First-principles data

Sc$_{4}$Se$_{4}$S in C2/m, No. 12; r²SCAN, for the best-conducting or the mean polarisation (remark: above a zero of ε1 at 1.51 eV that is too damped to count); energy of the lowest plasmon for the best-conducting or the mean polarisation 10.56 eV
AgLaPbCl$_{6}$ in P3, No. 143; r²SCAN+rVV10; energy of formation -1.9 eV/atom
Mo4Ni3Al5B4 in I-4m2; r²SCAN; net moment 0.0 μB/atom
ordered GeTe$_{0.5}$Se$_{0.5}$ in R3m, No. 160; r²SCAN+rVV10; energy of formation -0.1 eV/atom
Al$_{2}$CuNiSi$_{2}$ in P$\bar{4}$m2, No. 115; r²SCAN; density 4.56 g/cm³; energy above competing phases 0 meV/atom; cohesive energy 4.52 eV/atom; states at Fermi level 0.18 per eV per atom
PdTe$_{5}$ in P4/mmm, No. 123; PBEsol; energy of formation 0.0 eV/atom
Nb$_{7}$AcBa$_{2}$O$_{17}$ in P2/m, No. 10; r²SCAN; volume 14 Å³/atom
GaTe$_{4}$NH$_{2}$ in P1, No. 1; HSE06+D3; energy of formation -0.3 eV/atom
NbCaO$_{2}$N in Cc, No. 9; r²SCAN; strongest infrared line 778 cm⁻¹; strength of the strongest infrared line 1541 km/mol per formula unit; strength per volume of all the infrared lines 120.80 km/mol per Å³; share of the strongest infrared line in the strength of all 20 %; highest vibration at Γ, without the longitudinal shift 932 cm⁻¹
Ba3ZnNb2O9 in P-3m1; r²SCAN; mean electron mass 1.20 m_e
AgInI2 in I4/mcm; r²SCAN+rVV10; computed Kane energy of the transition across the least direct gap 0.00 eV; computed height of the onset of absorption above the band gap 1.24 eV
RbMg4Bi2Te in P4/mmm; r²SCAN+rVV10; volume 32 Å³/atom
Be$_{2}$OsHf in Fm$\bar{3}$m, No. 225; r²SCAN; volume 13 Å³/atom
MoLiCsO$_{4}$ in I$\bar{4}$, No. 82; r²SCAN+rVV10; density 3.58 g/cm³; energy above competing phases -11 meV/atom; cohesive energy 5.16 eV/atom
InCuSiO$_{4}$ in I$\bar{4}$, No. 82; r²SCAN; net moment 0.0 μB/atom
ordered Hg$_{0.5}$Zn$_{0.5}$S in Pmc2$_{1}$, No. 26; r²SCAN+rVV10; computed band gap 1.0 eV
AuNa$_{2}$As in Cmcm, No. 63; r²SCAN; electronic permittivity by r2SCAN 13.20
PbBa$_{2}$ in P4/nmm, No. 129; PBE; volume 47 Å³/atom
MnNaSb in P4/nmm, No. 129; r²SCAN+rVV10; net moment 0.0 μB/atom
Ta4N5 in I4/m; r²SCAN, for the best-conducting or the mean polarisation; photon energy at which transitions between bands give an ε2 of 1 for the best-conducting or the mean polarisation 0.80 eV; energy of the lowest plasmon for the best-conducting or the mean polarisation 3.05 eV
Ti2InN in P63/mmc; isotropic Eliashberg theory in r²SCAN; superconducting temperature by isotropic Eliashberg theory 1.0 K; vs experimental value: superconducting temperature 7.3 K (Cr2AlC type, polycrystal, resistivity)
NbAu$_{3}$Se$_{4}$ in P$\bar{4}$3m, No. 215; DD-r²SCANH with spin-orbit coupling; computed band gap 1.4 eV
Ir$_{2}$Sc$_{3}$Si$_{3}$ in Cmcm, No. 63; r²SCAN; spin polarisation of the current, negative for the minority spin 0.0 %; lowest plasma frequency of any direction 1.68 eV; highest plasma frequency of any direction 2.89 eV; resistivity times mean free path 28.3 10⁻¹⁶ Ω m²; resistivity times mean free path, along the best axis 18.1 10⁻¹⁶ Ω m²; resistivity times mean free path, along the worst axis 46.2 10⁻¹⁶ Ω m²
BeMoB in I4$_{1}$md, No. 109; r²SCAN; volume 9 Å³/atom
Pb2GeTeSe2 in P3m1; r²SCAN+rVV10; lowest optical vibration at Γ 40 cm⁻¹; highest vibration at Γ, with the longitudinal shift 167 cm⁻¹
SnAlBa in P$\bar{6}$m2, No. 187; r²SCAN+rVV10; volume 32 Å³/atom
Ac2MgZrO6 in R-3; r²SCAN; energy of formation -3.6 eV/atom
MoO$_{2}$Cl$_{2}$·H$_{2}$O in Pmn2$_{1}$, No. 31; r²SCAN+rVV10; binding energy of chains 204 meV/Å; binding energy of chains without the dispersion term 114 meV/Å
ordered Ga$_{0.75}$Al$_{0.25}$Se in P3m1, No. 156, start: r²SCAN; derived from G₀W₀@r²SCAN; computed mismatch between the G0W0 gap and 2.3 eV 0.06 eV
SnGa$_{2}$Au$_{2}$ in I4/mmm, No. 139; r²SCAN; share of sunlight that a flat surface absorbs 23 %; plasmonic quality −ε1/ε2 at 633 nm 1.02; reflectance at 633 nm 78 %; transmittance of daylight through a film 10 nm thick 17 %; contrast of the reflectance between polarisations at 633 nm 8 points; ratio of the second-greatest to the greatest of the three principal plasma energies 1
ReO2 in P42/mnm; r²SCAN; energy of formation -1.5 eV/atom; vs experimental value: ReO2 (phase not stated): formation enthalpy -103.4 kcal/mol, or -1.495 eV/atom (298 K)
ordered Sr$_{0.5}$Ca$_{0.5}$Tl$_{2}$In in I4/mmm, No. 139; r²SCAN; volume 28 Å³/atom